{"compound": "Ti substituting for Si at the (211) twin boundary in C11b WSi2", "system": "one solute atom per 0.85 nm²", "method": "r2SCAN", "remark": "not checked against measurements", "E_seg,min (from a substitutional site in bulk WSi2, negative if bound) [eV]": -2.45}